Computed values

The band of the torsion of OH bonded to Si (one mode per cell) at the reacting site after the step O-H* + O-MoOCl3* → (O)2MoOCl2* + HCl (earlier: MoOCl4 binds at O-H and loses Cl as HCl) on amorphous SiO2 with 4.1 OH per nm² (1.5 nm² cell) was studied in DFT-PBEsol (remark: not checked against measurements; one small patch, and a learned potential made the glass; another conformer than in r2SCAN+rVV10; the product may have lower forms; less sure, as it couples to atoms that were held), where its infrared intensity (per cell, field normal to the surface) equals 11 km/mol.